HSE06 run on Mg3 Se2 Te4 Zn3 in No. 8 finished: calculated energy band gap = 2.3 eV
LAK run on Ag1 Cu2 O10 S2 in No. 12, -1% [010] uniaxial strain finished: calculated energy band gap = 0.0 eV
HSE06 run on As1 Li1 O1 Se1 in No. 8 finished: calculated energy band gap = 1.3 eV
r²SCAN run on Al5Ga2P6As in R3m, at 4 GPa finished: calculated energy band gap = 1.5 eV
r²SCAN run on As2 Mg2 Zn1 in No. 72, keeping the Mg2ZnSb2 lattice finished: calculated energy band gap = 0.2 eV
GGA-PBEsol run on Ag2 Eu1 Ge1 Si1 in No. 107 finished: calculated energy band gap = 0.0 eV
PBEsol+D3(BJ) run on F2 O6 P2 Te1 in No. 147, biaxially strained by +2% in the (0001) plane finished: calculated energy band gap = 3.5 eV
HSE06 run on Ge2 Se1 Sn1 Te2 in No. 71 finished: calculated energy band gap = 0.4 eV